At the r2SCAN level, iridium diffusion by exchange with a vacancy in Ti2CN (space group I4_1/amd) (ordered alloy, substitutional on the Ti site, paired with a Ti vacancy) (remark: this method missed its lab check) shows an activation energy of diffusion at a fixed vacancy concentration of 3.75 eV. According to RPBE on r2SCAN geometries, bismuth diffusion by exchange with a vacancy in MoC (space group P-6m2) (occupying the C lattice site, associated with a missing C atom) (remark: the same calculation in r2SCAN missed its lab check) has an activation energy of diffusion at a fixed vacancy concentration of 3.08 eV.